First-principles data

According to DFT (LDA), a NiCu(10-11) slab (#166) (4.3 Å thick) (remark: doubtful: it includes the strain energy of another functional's geometry) has a surface formation energy of 2.84 J/m^2.